Calculated properties

[ωB97M-V/SMD//B3LYP-D4] second intermediate in the aqueous cleavage of the Si-Si bond of SiH3-SiH3 (a cluster model of silicon) by OH⁻ with N(CH3)4⁺, 3 further explicit waters, etchant at 1 mol/L, its parts already together, associative path; at this point: with the bond broken and a new group on the center: WBI(Si–Si_leaving) = 0.03, intrinsic atomic orbital (IAO) charge on the Si center = 1.00 e, IAO-derived partial atomic charge on the Si being displaced = -0.25 e, Wiberg bond index of the newly formed Si–O bond = 0.74
[ωB97M-V/SMD//B3LYP-D4] first transition state in the aqueous cleavage of the Si-Si bond of Si(SiH3)2(OH)-SiH3 (a cluster model of silicon) by HF, 6 further explicit waters, etchant at 1 mol/L, associative path; at this point: Si-F forms: WBI(Si–Si_leaving) = 0.89, intrinsic atomic orbital (IAO) charge on the Si center = 0.61 e, IAO-derived partial atomic charge on the Si being displaced = 0.25 e, Wiberg bond index of the forming Si–F bond = 0.18